Computed values

## Li$_2$ScInCl$_6$ (space group R-3)
r²SCAN+rVV10 results
closest Sc–Cl contact distance: 2.49 Å
closest Li–Cl contact distance: 2.50 Å
closest In–Cl contact distance: 3.15 Å

## AcGeSbO6 (space group P-31c)
DFT-r2SCAN results
closest Ge–O contact distance: 1.91 Å
closest Sb–O contact distance: 1.99 Å
closest Ac–O contact distance: 2.54 Å

## CrVO$_3$ (space group C2)
r²SCAN+U results
closest V–O contact distance: 1.94 Å
closest Cr–O contact distance: 1.95 Å

## Sr$_2$MgPd$_4$Al$_3$ (space group P-4m2)
DFT-r2SCAN results
closest Pd–Al contact distance: 2.52 Å
closest Mg–Pd contact distance: 2.64 Å
closest Sr–Pd contact distance: 3.33 Å

## Fe$_4$Ni$_5$Pt (space group C2/m)
DFT-r2SCAN results
closest Fe–Ni contact distance: 2.44 Å
Ni–Ni nearest-neighbor distance: 2.50 Å
closest Ni–Pt contact distance: 2.55 Å

## ordered Sr$_{0.5}$Ca$_{0.5}$Rh$_2$ (space group F-43m)
DFT-r2SCAN results
Rh–Rh nearest-neighbor distance: 2.68 Å
closest Ca–Rh contact distance: 3.15 Å
closest Sr–Rh contact distance: 3.15 Å

## BaCaMgSn$_2$ (space group I-4m2)
DFT-r2SCAN results
Sn–Sn nearest-neighbor distance: 2.90 Å
closest Ca–Sn contact distance: 3.09 Å
closest Mg–Sn contact distance: 3.09 Å
closest Ba–Sn contact distance: 3.86 Å

## Pt$_2$CuAu$_6$ (space group C2/m)
DFT-r2SCAN results
Au–Au nearest-neighbor distance: 2.80 Å
Pt–Pt nearest-neighbor distance: 2.81 Å
closest Cu–Au contact distance: 2.82 Å

## Cs2O (space group P-3m1)
r²SCAN+rVV10 results
closest Cs–O contact distance: 2.82 Å

## SrPd4Ga2Al (space group R-3m)
DFT-r2SCAN results
closest Pd–Al contact distance: 2.42 Å
closest Pd–Ga contact distance: 2.53 Å
closest Sr–Pd contact distance: 3.24 Å

## C11H12F2O4 (space group C2)
r²SCAN+rVV10 results
closest H–O contact distance: 0.98 Å
closest C–H contact distance: 1.08 Å
closest C–F contact distance: 1.35 Å
C–C nearest-neighbor distance: 1.38 Å
closest C–O contact distance: 1.41 Å

## CsNa$_2$Gd$_2$(BO$_3$)(PO$_4$)$_2$ (space group Cmcm)
DFT-r2SCAN results
closest B–O contact distance: 1.37 Å
closest P–O contact distance: 1.54 Å
closest Gd–O contact distance: 2.28 Å
closest Na–O contact distance: 2.34 Å
closest Cs–O contact distance: 3.31 Å

## Nb$_4$W$_3$ (space group R-3m)
DFT-r2SCAN results
Nb–Nb nearest-neighbor distance: 2.76 Å
closest Nb–W contact distance: 2.78 Å
W–W nearest-neighbor distance: 2.79 Å

## Sr5Ni2Bi (space group I4/mcm)
DFT-r2SCAN results
Ni–Ni nearest-neighbor distance: 2.30 Å
closest Sr–Ni contact distance: 3.12 Å
closest Sr–Bi contact distance: 3.55 Å

## Pd$_8$Ga$_2$P (space group P4/mmm)
DFT-r2SCAN results
closest Pd–P contact distance: 2.41 Å
closest Pd–Ga contact distance: 2.74 Å

## InPuF$_6$ (space group Fm-3m)
DFT-r2SCAN results
closest In–F contact distance: 2.08 Å
closest Pu–F contact distance: 2.29 Å

## Li$_2$PbTeO$_6$ (space group Pnn2)
DFT-r2SCAN results
closest Te–O contact distance: 1.92 Å
closest Li–O contact distance: 1.96 Å
closest Pb–O contact distance: 2.14 Å

## Li$_3$Sc$_2$NpS$_6$ (space group C2/m)
DFT-r2SCAN results
closest Li–S contact distance: 2.57 Å
closest Sc–S contact distance: 2.60 Å
closest Np–S contact distance: 2.76 Å

## Ca$_7$TaSi$_2$N$_9$ (space group P2$_1$/m)
DFT-r2SCAN results
closest Si–N contact distance: 1.72 Å
closest Ta–N contact distance: 1.89 Å
closest Ca–N contact distance: 2.34 Å

## K$_2$NaZnF$_6$ (space group Fm-3m)
DFT-r2SCAN results
closest Zn–F contact distance: 1.93 Å
closest Na–F contact distance: 2.20 Å
closest K–F contact distance: 2.92 Å

## MgPd$_6$Cu$_2$ (space group P4$_2$/mnm)
DFT-r2SCAN results
closest Mg–Pd contact distance: 2.64 Å
closest Pd–Cu contact distance: 2.66 Å

## MgTe$_6$O$_{13}$ (space group R-3)
DFT-r2SCAN results
closest Te–O contact distance: 1.86 Å
closest Mg–O contact distance: 2.07 Å

## ZrTi$_2$Au (space group P4$_2$/mmc)
DFT-r2SCAN results
Ti–Ti nearest-neighbor distance: 2.55 Å
Zr–Zr nearest-neighbor distance: 2.64 Å
closest Ti–Au contact distance: 2.91 Å

## NaZn$_4$Sb$_3$ (space group P6$_3$/mmc)
DFT-r2SCAN results
Zn–Zn nearest-neighbor distance: 2.46 Å
closest Zn–Sb contact distance: 2.59 Å
closest Na–Sb contact distance: 3.26 Å

## orthorhombic AgCa2N (space group Cmcm)
DFT-r2SCAN results
closest Ca–N contact distance: 2.38 Å
Ag–Ag nearest-neighbor distance: 2.83 Å

## Zr$_{10}$Si$_7$ (space group P-31m)
DFT-r2SCAN results
closest Zr–Si contact distance: 2.59 Å
Zr–Zr nearest-neighbor distance: 2.83 Å

## Tl$_3$PuSb$_2$Se$_6$ (space group C2/m)
r²SCAN+rVV10 results
closest Sb–Se contact distance: 2.88 Å
closest Pu–Se contact distance: 2.92 Å
closest Tl–Se contact distance: 3.24 Å

## Zr$_2$V$_4$Ga$_3$N$_3$ (space group C2/c)
DFT-r2SCAN results
closest V–N contact distance: 1.99 Å
closest Zr–N contact distance: 2.24 Å
Ga–Ga nearest-neighbor distance: 2.63 Å

## ordered Cs$_{0.5}$Na$_{0.5}$RuO$_4$ (space group C2/m)
DFT-r2SCAN results
closest Ru–O contact distance: 1.71 Å
closest Na–O contact distance: 2.31 Å
closest Cs–O contact distance: 3.07 Å

## C32H26CoF6N4O6 (space group P-1)
r²SCAN+rVV10 results
closest Co–O contact distance: 2.11 Å

## La$_7$Ir$_4$Pd (space group Cm)
DFT-r2SCAN results
closest La–Ir contact distance: 2.83 Å
closest La–Pd contact distance: 2.98 Å

## TlCaSBr (space group R3m)
r²SCAN+rVV10 results
closest Ca–S contact distance: 2.78 Å
closest Ca–Br contact distance: 2.95 Å
closest Tl–S contact distance: 3.02 Å